Computed values

## LaRh2Si2P (space group I4/mmm)
MS0 results
volume: 19.0 Å³ per atom